[optB88-vdW//rev-vdW-DF2] the reaction CH3OH* → CH2OH* + H* on Mo(321) precovered with 2.4 (Cp) per nm², 1.67 nm² cell (remark: the same calculation in rev-vdW-DF2 missed its lab check on clean surfaces' barriers; the layer has a lower arrangement that the search missed; any barrier to entering the layer is left out): apparent activation barrier, referenced to the gas-phase reactant = 0.21 eV